compound & case & functional & remark & s-like net spin within the atom's PAW radius [electrons] & p contribution to the atom's net spin in its projector augmented-wave (PAW) sphere [electrons] & d component of the site-projected spin magnetisation (PAW sphere) [electrons] \\
\hline
melt-quenched amorphous InGaZnO$_{4}$ (quench rate 270 K/ps) & In atom (neighbours O at 2.06, 2.15, 2.20, 2.37 and 2.37 Å; nearest metal Ga at 3.30 Å; 4.27 Å from the defect) at an O vacancy (charge +1; the missing O was bonded to 1 In and 2 Zn; nearest metals Zn at 1.9 Å, Zn at 2.0 Å, In at 2.7 Å, Ga at 3.6 Å and Zn at 3.6 Å) & LAK on r2SCAN geometries & a learned potential made the glass; this form is never the stable one in HSE06 & 0.002 & 0.000 & 0.000 \\